Calculated properties

Rh(CH2CHCH2)(ads) → Rh(ads) + CH2CHCH2(ads) on Rh(111); harmonic transition-state theory on RPBE//rev-vdW-DF2; 200 °C forward rate constant, log10(k/s⁻¹) 3.8; 300 °C forward rate constant, log10(k/s⁻¹) 5.2; 400 °C forward rate constant, log10(k/s⁻¹) 6.2; log₁₀(k_−1/s⁻¹), reverse step, per site with θ = 1 for each reacting adsorbate, T = 300 °C 10.3
diamond cubic Si (space group Fd-3m), Al on Si's site next to Zn on Si's site, charge 0, spin 1/2, about Cs symmetry, nucleus: Si with 4 Si at 2.35 to 2.36 Å, 2.35 Å from the atom with the most spin, mean of 2 alike; PBEsol on HSE06 geometries (remark: the cell is far too small for this state); ∫(ρ↑ − ρ↓) dV over the atom's Voronoi cell 0.021 electrons
free-standing (111) slab of polar orthorhombic (Pca21) HfO2 with 5 cation layers, top and bottom surfaces each losing 2 O per 45 Å² cell and gaining 2 F per O lost, polar direction c; one-shot HSE06 on r2SCAN+rVV10 orbitals and geometries (remark: not checked against measurements; it may have no barrier to the lower form; only metastable; the k-mesh can miss a band edge); electron affinity (EA) based on the bulk conduction band edge, on the face with positive polarisation charge 2.76 eV; bulk-based EA of the negatively polarized surface 4.41 eV
Os/Os(0001), single adatom at an A-type step; transition-state theory on r2SCAN+rVV10 (remark: this method missed its lab check on barriers); adatom jump rate per path on the terrace at 25 °C 0.020 s⁻¹; adatom jump rate per path on the terrace at 100 °C 15 s⁻¹; adatom jump rate per path on the terrace at 250 °C 28000 s⁻¹; adatom jump rate per path on the terrace at 400 °C 1.8e+06 s⁻¹
Cr adatom on a free-standing GaS monolayer containing a single top-layer S vacancy; RPBE on r2SCAN+rVV10 geometries (remark: the same calculation in r2SCAN+rVV10 missed its lab check); depth of the deepest binding site below the free-atom energy (positive if bound) 2.66 eV; relative energy of the permeation transition state (reference: isolated atom) 0.41 eV; energy at the most stable site relative to an adatom on the pristine sheet -2.15 eV; saddle-point energy for permeation through the sheet, relative to an adatom on the pristine sheet 0.92 eV
atomic N(ads) layer on ZrSi2(021) (Si-term., c < a < b), slab area 0.92 × 10⁻¹⁴ cm² per cell; RPBE//rev-vdW-DF2 (remark: not checked against measurements); adsorbate formation energy averaged over the layer, 1.1 nm⁻², with the chemical potential set by N2(g) -0.73 eV; adsorbate formation energy averaged over the layer, 4.4 nm⁻², with the chemical potential set by N2(g) -0.62 eV
interstitial H at the coincidence interface of B20 CoSi(001) with two sheets of graphene, most stable site, one solute atom per 0.77 nm², matched at 4:15 surface cells, rotated by 15°, graphene strained by 0.8% and -3%; r2SCAN+rVV10 (remark: an idealized interface, with no sites tried inside the graphene; may not be fully relaxed; the host has moments that may be an artifact; the interface was relaxed in a higher electronic state); distance between the hydrogen solute and its closest cobalt neighbor 1.59 Å; distance between the hydrogen solute and its closest silicon neighbor 1.68 Å; net Bader charge of the H solute -0.54 e; magnetic moment of the H solute (Hirshfeld) 0.01 Bohr magnetons; Voronoi atomic volume of segregated H 11.9 Å^3
bare copper(111), RuO4 adsorbed on a full inhibitor layer of butylamine (bound by BuNH2 → C4H10N* + ½ H2; 6.1 per nm²), 1.48 nm² of surface per supercell; transition-state theory on optB88-vdW//r2SCAN+rVV10 (remark: not checked against measurements; it binds more strongly between the inhibitors; the adsorbed precursor is ionized, so this holds only at about one per cell; with estimated vibrations); Arrhenius activation energy of molecular desorption at 250 °C 0.73 eV; lg(k_des/s⁻¹), molecular desorption, T = 150 °C 6.6; lg(k_des/s⁻¹), molecular desorption, T = 250 °C 8.3; lg(k_des/s⁻¹), molecular desorption, T = 350 °C 9.4